PBEsol predicts that the (11-20) surface of CoAg3Al3 (space group R3m) (5.7 Å film) has a surface energy σ of 1.15 J/m². rVV10 predicts that bismuth substituting for zinc in ZnBr<sub>2</sub> (space group P4<sub>2</sub>/nmc) (sublattice concentration 1/8) has a total magnetic moment per cell of 1 Bohr magnetons and a largest local spin magnetic moment μ<sub>spin</sub> of 0.404 Bohr magnetons. PBEsol gives the B2 ErZn(110) surface (space group Pm-3m) (d<sub>slab</sub> = 7.4 Å) (remark: doubtful) an electronic density of states near the Fermi level (within about 0.2 eV) of 3.570 states/eV per atom. rev-vdW-DF2 gives In substituting for Nb (5-fold site) in Ba2Nb5O9 (space group P4/mmm) (1 in 10) an electronic density of states near the Fermi level (within about 0.4 eV) of 0.221 states/eV per atom. HSE12s predicts that a neutral antimony-site vacancy in Sc<sub>6</sub>Sb<sub>2</sub>As<sub>3</sub>Te (space group C2/m) (periodic cell with 36 atoms) has an electronic density of states near the Fermi level (within about 0.4 eV) of 0.288 states/eV per atom. PBEsol predicts that TiTa2Ge2 (space group P4/mbm) has a volume per atom of 16.0 Å3/atom. optB88-vdW gives a neutral S vacancy (3-fold site) in Bi4As2S3 (space group P-3m1) (36-atom cell) a calculated maximum gap around the Fermi energy of 0.374 eV and a calculated HOMO-LUMO energy gap ΔE<sub>HL</sub> of 0.094 eV. HSE06+D3(BJ) predicts that gold substituting for selenium (site 1 of 3) in HfSe<sub>3</sub> (space group P2<sub>1</sub>/m) (sublattice concentration 1/24) has an energy of substitution of 1.22 eV. LDA+U predicts that ScCuOS (space group P4/nmm) (remark: doubtful: the cells may differ in a second way, such as a distortion that only some of them made, so their differences needn't come from the stated change) has a calculated band gap of 1.78 eV. r2SCAN+rVV10 predicts that a two-dimensional (2D) nanosheet of PbGeI<sub>4</sub> (space group C2/m) (2L) has a cleavage energy of 0.21 J/m². HSE06 gives silicon substituting for gallium in YPt<sub>4</sub>GaAl<sub>2</sub> (space group R-3m) (sublattice concentration 1/4) (remark: doubtful) an energy of substitution of 0.08 eV. r2SCAN gives HfFeB4 (space group Cmmm) an electronic density of states near the Fermi level (within about 0.4 eV) of 0.308 states/eV per atom.